* gas-phase dissociative electron attachment e⁻ + ZrCp(NMe2) → Zr(NMe2)⁻ + Cp: CCSD(T)//ωB97X-D3(BJ) (remark: not checked against measurements) minimum energy thermochemically required for the reaction at 0 K 3.99 eV
* gas-phase dissociative ionization e⁻ + AlMe2(NC4H8) → AlMe2⁺ + NC4H8 + 2 e⁻, ligand: pyrrolidino: B2GP-PLYP-D3(BJ)//ωB97X-D3(BJ) (remark: not checked against measurements) minimum energy thermochemically required for the reaction at 0 K 10.15 eV